Computed values

Br_S in free-standing monolayer 2H-MoS₂
functional: rev-vdW-DF2
remark: a lower bound, as the guest's own compounds aren't counted; not checked against measurements
uncharged-defect formation energy (Mo-rich, μ_Br from solid Br): 0.48 eV
uncharged-defect formation energy (S-rich, μ_Br from solid Br): 1.82 eV